Calculated properties

| Formula | Space group | System | Method | Remark | Result |
|---|---|---|---|---|---|
| α-GaN | - | B_Ga-Mg_Ga, most stable configuration of each charge state | HSE06 hybrid DFT | not checked against measurements | (0/-1) charge transition level above the VBM at -1.5% hydrostatic volume change 0.513 eV; (0/-1) charge transition level above the VBM at +1.5% hydrostatic volume change 0.766 eV; CTL (0/-1) referenced to the valence band edge, -2% in-plane biaxial strain on (001) 0.237 eV; CTL (0/-1) referenced to the valence band edge, +2% in-plane biaxial strain on (001) 0.935 eV; ε(0/-1) − E_VBM for the lowest-energy orientation under [100] uniaxial stress at -1% strain 0.559 eV; ε(0/-1) − E_VBM for the lowest-energy orientation under [100] uniaxial stress at +1% strain 0.689 eV |
| HfO2 | Pca21 | La on Hf's site next to Ta on Hf's site, in its lowest form at each charge | HSE06 hybrid DFT | the supercell may bias an open shell's anisotropy; its two charges lie on unlike sites or axes; not checked against measurements | (0/-1) charge transition level above the VBM at -1.5% hydrostatic volume change 4.852 eV; (0/-1) charge transition level above the VBM at +1.5% hydrostatic volume change 4.773 eV; CTL (0/-1) referenced to the valence band edge, -2% in-plane biaxial strain on (001) 4.865 eV; CTL (0/-1) referenced to the valence band edge, +2% in-plane biaxial strain on (001) 4.790 eV; (0/-1) charge transition level above the VBM at -1% strain under uniaxial stress along [100] 4.795 eV; (0/-1) charge transition level above the VBM at +1% strain under uniaxial stress along [100] 4.817 eV |
| rhombohedral LaAlO3 | R-3c | Co on Al's site, in its lowest form at each charge | HSE06 hybrid DFT | rough, as the host's stress is far from linear; the supercell may bias an open shell's anisotropy; a doubtful electronic state; not checked against measurements | (0/-1) charge transition level above the VBM at -1.5% hydrostatic volume change 2.817 eV; (0/-1) charge transition level above the VBM at +1.5% hydrostatic volume change 2.465 eV; CTL (0/-1) referenced to the valence band edge, +2% in-plane biaxial strain on (001) 2.155 eV; (0/-1) charge transition level above the VBM at -1% strain under uniaxial stress along [100] 2.592 eV; (0/-1) charge transition level above the VBM at +1% strain under uniaxial stress along [100] 2.563 eV |
| zinc-blende InP | F-43m | Ag on In's site, in its lowest form at each charge | HSE06 hybrid DFT | - | (-1/-2) charge transition level above the VBM at -1.5% hydrostatic volume change 0.642 eV; (-1/-2) charge transition level above the VBM at +1.5% hydrostatic volume change 0.624 eV; Ev-referenced -1/-2 charge-state transition energy at -2% biaxial strain in the (001) plane, most favourable orientation 0.636 eV; Ev-referenced -1/-2 charge-state transition energy at +2% biaxial strain in the (001) plane, most favourable orientation 0.594 eV; ε(-1/-2) − E_VBM for the lowest-energy orientation under [110] uniaxial stress at -1% strain 0.630 eV; ε(-1/-2) − E_VBM for the lowest-energy orientation under [110] uniaxial stress at +1% strain 0.620 eV |
| low quartz (SiO₂) | - | Ga_Si-Cuᵢ, most stable configuration of each charge state | HSE06 hybrid DFT | the supercell may bias an open shell's anisotropy; not checked against measurements | (+1/0) charge transition level above the VBM at -1.5% hydrostatic volume change 2.761 eV; (+1/0) charge transition level above the VBM at +1.5% hydrostatic volume change 2.709 eV; CTL (+1/0) referenced to the valence band edge, -2% in-plane biaxial strain on (001) 2.768 eV; CTL (+1/0) referenced to the valence band edge, +2% in-plane biaxial strain on (001) 2.682 eV; ε(+1/0) − E_VBM for the lowest-energy orientation under [100] uniaxial stress at -1% strain 2.748 eV; ε(+1/0) − E_VBM for the lowest-energy orientation under [100] uniaxial stress at +1% strain 2.746 eV |
| HfZrO4 | Pc | La on Hf's site next to N on O's site, an ordered alloy, in its lowest form at each charge | HSE06 hybrid DFT | not checked against measurements | (+2/0) charge transition level above the VBM at -1.5% hydrostatic volume change 1.919 eV; (+2/0) charge transition level above the VBM at +1.5% hydrostatic volume change 1.979 eV; CTL (+2/0) referenced to the valence band edge, -2% in-plane biaxial strain on (001) 1.783 eV; CTL (+2/0) referenced to the valence band edge, +2% in-plane biaxial strain on (001) 2.162 eV; (+2/0) charge transition level above the VBM at -1% strain under uniaxial stress along [100] 1.910 eV; (+2/0) charge transition level above the VBM at +1% strain under uniaxial stress along [100] 1.984 eV |
| monoclinic ZrO₂ | - | Ca_Zr-Ta_Zr, most stable configuration of each charge state | HSE06 hybrid DFT | the supercell may bias an open shell's anisotropy; its two charges lie on unlike sites or axes; not checked against measurements | (-1/-2) charge transition level above the VBM at -1.5% hydrostatic volume change 5.022 eV; (-1/-2) charge transition level above the VBM at +1.5% hydrostatic volume change 4.971 eV; CTL (-1/-2) referenced to the valence band edge, -2% in-plane biaxial strain on (001) 5.184 eV; CTL (-1/-2) referenced to the valence band edge, +2% in-plane biaxial strain on (001) 4.849 eV; (-1/-2) charge transition level above the VBM at -1% strain under uniaxial stress along [100] 5.038 eV; (-1/-2) charge transition level above the VBM at +1% strain under uniaxial stress along [100] 4.937 eV |
| alpha-Al₂O₃ | - | Hf_Al-Hf_Al, most stable configuration of each charge state | HSE06 hybrid DFT | the spin is unsure; the supercell may bias an open shell's anisotropy; not checked against measurements | (0/-1) charge transition level above the VBM at -1.5% hydrostatic volume change 7.078 eV; (0/-1) charge transition level above the VBM at +1.5% hydrostatic volume change 6.977 eV; CTL (0/-1) referenced to the valence band edge, -2% in-plane biaxial strain on (001) 7.071 eV; CTL (0/-1) referenced to the valence band edge, +2% in-plane biaxial strain on (001) 6.757 eV; ε(0/-1) − E_VBM for the lowest-energy orientation under [100] uniaxial stress at -1% strain 7.040 eV; ε(0/-1) − E_VBM for the lowest-energy orientation under [100] uniaxial stress at +1% strain 6.984 eV |
| β-Si3N4 | P63/m | Hf on Si's site next to Si on N's site, in its lowest form at each charge | HSE06 hybrid DFT | the pair may not be bound; the supercell may bias an open shell's anisotropy; not checked against measurements | (-1/-2) charge transition level above the VBM at -1.5% hydrostatic volume change 4.651 eV; (-1/-2) charge transition level above the VBM at +1.5% hydrostatic volume change 4.638 eV; CTL (-1/-2) referenced to the valence band edge, -2% in-plane biaxial strain on (001) 4.690 eV; CTL (-1/-2) referenced to the valence band edge, +2% in-plane biaxial strain on (001) 4.564 eV; ε(-1/-2) − E_VBM for the lowest-energy orientation under [100] uniaxial stress at -1% strain 4.637 eV; ε(-1/-2) − E_VBM for the lowest-energy orientation under [100] uniaxial stress at +1% strain 4.630 eV |
| zinc-blende GaAs | F4̄3m, No. 216 | Si_As-Si_As, most stable configuration of each charge state | HSE06 hybrid DFT | the pair may not be bound | (-1/-2) charge transition level above the VBM at -1.5% hydrostatic volume change 0.351 eV; (-1/-2) charge transition level above the VBM at +1.5% hydrostatic volume change 0.335 eV; Ev-referenced -1/-2 charge-state transition energy at -2% biaxial strain in the (001) plane, most favourable orientation 0.356 eV; Ev-referenced -1/-2 charge-state transition energy at +2% biaxial strain in the (001) plane, most favourable orientation 0.239 eV; ε(-1/-2) − E_VBM for the lowest-energy orientation under [110] uniaxial stress at -1% strain 0.342 eV; ε(-1/-2) − E_VBM for the lowest-energy orientation under [110] uniaxial stress at +1% strain 0.322 eV |